Calculated properties

r2SCAN gives Al3BiInP3 (P3m1, no. 156) a density of 4.236 g/cm³, a mean distance to the nearest neighbour of 2.447 Å, a lattice constant a of 4.083 Å, a lattice constant c of 13.51 Å and a mean distance from the Bi site to its 4 nearest neighbours of 2.650 Å. r2SCAN predicts that AuCuI2 (P-4m2, no. 115) has a density of 7.027 g/cm³, a mean distance to the nearest neighbour of 2.661 Å, a mean distance from Cu to its 4 nearest neighbours of 2.617 Å and a mean distance from Au to its 4 nearest neighbours of 2.794 Å.